DFT results

crystal; space group; system; theory; remark; result
K2CuVSe4; Fddd; (001) surface; DFT-r2SCAN; -; ionization potential (IP) 4.3 eV
Ni2ThY2; Immm; -; DFT-r2SCAN; -; magnetic moment 0.0 Bohr magnetons per atom
Li23N8H; P3m1; ion: Li, by: vacancy, directions: 3; a learned potential (on structures that it relaxed and DFT didn't); -; MLIP migration energy for three-dimensional vacancy-mediated Li diffusion 0.17 eV
PdKCs; Pnma; -; DFT-r2SCAN; -; "crystal density 3.93 g cm⁻³; decomposition energy (negative if stable) 79 meV/atom; E_coh per atom 1.83 eV atom⁻¹"
Zn2Li3SbO6; C2/m; -; DFT-HSE06; -; computed bandgap 4.6 eV
Rb2KZr2I7; C2/c; -; r2SCAN+rVV10; -; compression modulus 16 GPa
Be3ZnCd4S8; P1; -; r2SCAN+rVV10; -; volume per atom 20 Å3/atom
Ba2ZnAlF9; Pnma; -; DFT-HSE06; -; computed bandgap 8.3 eV
SnIn4Se2S6; Pmma; Ag_i; r2SCAN+rVV10; may include the filling of a band; E_b of one added Ag atom 0.02 eV
Cu13O7; P-1; -; r2SCAN+U; -; "shear modulus μ 5 GPa; Young's modulus 14 GPa"
Hf4MnN5; I4/m; -; DFT-r2SCAN; -; "maximum local moment m_max 3.94 μB; μ_0M_s 0.00 T; absolute spin polarisation at the Fermi level 0.00 %; energy change from FM to the most stable non-FM ordering -45 meV per magnetic atom"
Ni7Eu3B2; R-3m; (0001) surface plane; DFT-r2SCAN; on (0001), next to Eu and Ni; dissociative chemisorption energy of CH4 with fragments on neighbouring sites at the r²SCAN level -0.82 eV
V2(OH)2C; C2/m; -; r2SCAN+D4; -; magnetic moment 0.0 Bohr magnetons per atom
BaY2O4 (barium yttrium oxide); P2/m; -; DFT-r2SCAN; -; magnetic moment 0.0 Bohr magnetons per atom
BeSiAsP; Cc; -; DFT-r2SCAN; -; computed smallest direct gap 1.35 eV
wurtzite-stannite copper zinc germanium sulfide; -; (110) surface plane; DFT-r2SCAN; -; γ_surf 0.3 J m⁻²